First-principles data

r²SCAN + spin-orbit coupling predicts that conduction electrons in CdBe4Te5 in I-4m2, tetragonal has a Seebeck coefficient at 600 K and a carrier concentration of 1e+18 cm⁻³ of -606 uV/K, a Seebeck coefficient at 600 K and a carrier concentration of 1e+19 cm⁻³ of -410 uV/K, a Seebeck coefficient at 600 K and a carrier concentration of 1e+20 cm⁻³ of -233 uV/K and a Seebeck coefficient at 600 K and a carrier concentration of 1e+21 cm⁻³ of -86 uV/K. r²SCAN + spin-orbit coupling gives electrons in costibite CoSbS in Pmn21 (remark: The undoped crystal's own electrons and holes change the coefficient by 10 μV/K or more up to 10²⁰ per cm³ at 300 K, up to 10²⁰ at 600 K and up to 10²¹ at 900 K, and the second set's often at heavier doping and lower temperature too. Those values, of which some even have their sign reversed, hang on the overlap, and on giving electrons and holes the same relaxation time. r2SCAN can close a real gap. HSE06 gives these bands a gap of 0.58 eV) a Seebeck coefficient at 600 K and a carrier concentration of 1e+18 cm⁻³ of 8 uV/K, a Seebeck coefficient at 600 K and a carrier concentration of 1e+19 cm⁻³ of 2 uV/K, a Seebeck coefficient at 600 K and a carrier concentration of 1e+20 cm⁻³ of -57 uV/K and a Seebeck coefficient at 600 K and a carrier concentration of 1e+21 cm⁻³ of -112 uV/K. r²SCAN + spin-orbit coupling gives positive charge carriers (holes) in Zn(OTf)2 in R-3, rhombohedral a Seebeck coefficient at 600 K and a carrier concentration of 1e+18 cm⁻³ of 786 uV/K, a Seebeck coefficient at 600 K and a carrier concentration of 1e+19 cm⁻³ of 588 uV/K, a Seebeck coefficient at 600 K and a carrier concentration of 1e+20 cm⁻³ of 389 uV/K and a Seebeck coefficient at 600 K and a carrier concentration of 1e+21 cm⁻³ of 188 uV/K. r²SCAN + spin-orbit coupling gives positive charge carriers (holes) in Sr4Bi2O in P21/m, monoclinic (remark: The undoped crystal's own electrons and holes change the coefficient by 10 μV/K or more up to 10¹⁹ per cm³ at 600 K and up to 10²⁰ at 900 K, and the second set's often at heavier doping and lower temperature too. Those values, of which some even have their sign reversed, hang on the gap, and on giving electrons and holes the same relaxation time. r2SCAN usually makes a gap too narrow. HSE06 gives these bands a gap of 0.14 eV) a Seebeck coefficient at 600 K and a carrier concentration of 1e+18 cm⁻³ of -28 uV/K, a Seebeck coefficient at 600 K and a carrier concentration of 1e+19 cm⁻³ of 261 uV/K, a Seebeck coefficient at 600 K and a carrier concentration of 1e+20 cm⁻³ of 149 uV/K and a Seebeck coefficient at 600 K and a carrier concentration of 1e+21 cm⁻³ of 46 uV/K. r²SCAN + spin-orbit coupling predicts that holes in hexagonal elpasolite Cs2NaAlF6 in R-3m (remark: The holes are so heavy that they may hop rather than move in bands, which the calculation assumes) has a Seebeck coefficient at 600 K and a carrier concentration of 1e+18 cm⁻³ of 897 uV/K, a Seebeck coefficient at 600 K and a carrier concentration of 1e+19 cm⁻³ of 699 uV/K, a Seebeck coefficient at 600 K and a carrier concentration of 1e+20 cm⁻³ of 501 uV/K and a Seebeck coefficient at 600 K and a carrier concentration of 1e+21 cm⁻³ of 307 uV/K. r²SCAN + spin-orbit coupling gives conduction electrons in ZrPtSi in Pnma, orthorhombic (remark: The undoped crystal's own electrons and holes change the coefficient by 10 μV/K or more up to 10²⁰ per cm³ at 300 K, up to 10²⁰ at 600 K and up to 10²¹ at 900 K, and the second set's often at heavier doping and lower temperature too. Those values hang on the overlap, and on giving electrons and holes the same relaxation time. HSE06 gives these bands no gap) a Seebeck coefficient at 600 K and a carrier concentration of 1e+18 cm⁻³ of -12 uV/K, a Seebeck coefficient at 600 K and a carrier concentration of 1e+19 cm⁻³ of -13 uV/K, a Seebeck coefficient at 600 K and a carrier concentration of 1e+20 cm⁻³ of -23 uV/K and a Seebeck coefficient at 600 K and a carrier concentration of 1e+21 cm⁻³ of -54 uV/K. HSE06 + spin-orbit coupling gives positive charge carriers (holes) in Sr2SnSbP in P21/m, monoclinic a Seebeck coefficient at 600 K and a carrier concentration of 1e+18 cm⁻³ of 659 uV/K, a Seebeck coefficient at 600 K and a carrier concentration of 1e+19 cm⁻³ of 463 uV/K, a Seebeck coefficient at 600 K and a carrier concentration of 1e+20 cm⁻³ of 264 uV/K and a Seebeck coefficient at 600 K and a carrier concentration of 1e+21 cm⁻³ of 63 uV/K. HSE06 + spin-orbit coupling predicts that positive charge carriers (holes) in eta-Ta2N3 in Pnma, orthorhombic has a Seebeck coefficient at 600 K and a carrier concentration of 1e+18 cm⁻³ of 11 uV/K, a Seebeck coefficient at 600 K and a carrier concentration of 1e+19 cm⁻³ of 11 uV/K, a Seebeck coefficient at 600 K and a carrier concentration of 1e+20 cm⁻³ of 11 uV/K and a Seebeck coefficient at 600 K and a carrier concentration of 1e+21 cm⁻³ of 8 uV/K. r²SCAN + spin-orbit coupling predicts that holes in BiAsS3 in Pnma (remark: The undoped crystal's own electrons and holes change the coefficient by 10 μV/K or more up to 10¹⁹ per cm³ at 900 K, and the second set's often at heavier doping and lower temperature too. Those values hang on the gap, and on giving electrons and holes the same relaxation time. r2SCAN usually makes a gap too narrow. HSE06 gives these bands a gap of 1.29 eV) has a Seebeck coefficient at 600 K and a carrier concentration of 1e+18 cm⁻³ of 704 uV/K, a Seebeck coefficient at 600 K and a carrier concentration of 1e+19 cm⁻³ of 508 uV/K, a Seebeck coefficient at 600 K and a carrier concentration of 1e+20 cm⁻³ of 312 uV/K and a Seebeck coefficient at 600 K and a carrier concentration of 1e+21 cm⁻³ of 125 uV/K. HSE06 + spin-orbit coupling gives conduction electrons in Ca2ZnPN in P21/m, monoclinic a Seebeck coefficient at 600 K and a carrier concentration of 1e+18 cm⁻³ of -703 uV/K, a Seebeck coefficient at 600 K and a carrier concentration of 1e+19 cm⁻³ of -505 uV/K, a Seebeck coefficient at 600 K and a carrier concentration of 1e+20 cm⁻³ of -309 uV/K and a Seebeck coefficient at 600 K and a carrier concentration of 1e+21 cm⁻³ of -130 uV/K. r²SCAN + spin-orbit coupling gives positive charge carriers (holes) in BaNbO2N in P4mm, tetragonal a Seebeck coefficient at 600 K and a carrier concentration of 1e+18 cm⁻³ of 812 uV/K, a Seebeck coefficient at 600 K and a carrier concentration of 1e+19 cm⁻³ of 613 uV/K, a Seebeck coefficient at 600 K and a carrier concentration of 1e+20 cm⁻³ of 416 uV/K and a Seebeck coefficient at 600 K and a carrier concentration of 1e+21 cm⁻³ of 223 uV/K. HSE06 + spin-orbit coupling predicts that conduction electrons in BaSi7P10 in P1, triclinic has a Seebeck coefficient at 600 K and a carrier concentration of 1e+18 cm⁻³ of -548 uV/K, a Seebeck coefficient at 600 K and a carrier concentration of 1e+19 cm⁻³ of -354 uV/K, a Seebeck coefficient at 600 K and a carrier concentration of 1e+20 cm⁻³ of -187 uV/K and a Seebeck coefficient at 600 K and a carrier concentration of 1e+21 cm⁻³ of -69 uV/K. r²SCAN + spin-orbit coupling predicts that conduction electrons in K3(CO3)F in R-3c, rhombohedral has a Seebeck coefficient at 600 K and a carrier concentration of 1e+18 cm⁻³ of -514 uV/K, a Seebeck coefficient at 600 K and a carrier concentration of 1e+19 cm⁻³ of -318 uV/K and a Seebeck coefficient at 600 K and a carrier concentration of 1e+20 cm⁻³ of -139 uV/K. HSE06 + spin-orbit coupling gives conduction electrons in BaAu2SiS4 in I222, orthorhombic a Seebeck coefficient at 600 K and a carrier concentration of 1e+18 cm⁻³ of -446 uV/K, a Seebeck coefficient at 600 K and a carrier concentration of 1e+19 cm⁻³ of -253 uV/K and a Seebeck coefficient at 600 K and a carrier concentration of 1e+20 cm⁻³ of -96 uV/K. HSE06 + spin-orbit coupling predicts that conduction electrons in mercury hydroxyfluoride in P212121, orthorhombic has a Seebeck coefficient at 600 K and a carrier concentration of 1e+18 cm⁻³ of -505 uV/K, a Seebeck coefficient at 600 K and a carrier concentration of 1e+19 cm⁻³ of -309 uV/K and a Seebeck coefficient at 600 K and a carrier concentration of 1e+20 cm⁻³ of -132 uV/K. HSE06 + spin-orbit coupling predicts that positive charge carriers (holes) in Na3MoO3N in Pmn21, orthorhombic (remark: The holes are so heavy that they may hop rather than move in bands, which the calculation assumes) has a Seebeck coefficient at 600 K and a carrier concentration of 1e+18 cm⁻³ of 885 uV/K, a Seebeck coefficient at 600 K and a carrier concentration of 1e+19 cm⁻³ of 686 uV/K, a Seebeck coefficient at 600 K and a carrier concentration of 1e+20 cm⁻³ of 488 uV/K and a Seebeck coefficient at 600 K and a carrier concentration of 1e+21 cm⁻³ of 290 uV/K.